Simulation summary

AlGaSb2 (P-4m2, tetragonal), (001) plane strained biaxially by +2.4% by rSCAN -> computed direct gap Eg,dir 0.498 eV
AlBP2 (P-4m2, tetragonal) by LDA (remark: doubtful: the cell and its end members may not have kept one structure) -> alloy formation enthalpy from the F-43m parent compounds BP and AlP 261.2 meV atom⁻¹
TiTa3C4 (P4/mmm, tetragonal) by PBEsol -> density of states within about 0.2 eV of the Fermi energy 0.325 states/eV per atom, Voigt–Reuss–Hill shear modulus 224.9 GPa, E_Hill 548.5 GPa, elastic constant C11 613.8 GPa, elastic constant C12 233.9 GPa, elastic constant C13 134.3 GPa
AlRu2Nb (Fm-3m, cubic), P = 12 GPa by AM05 -> density of states within about 0.2 eV of the Fermi energy 0.093 states/eV per atom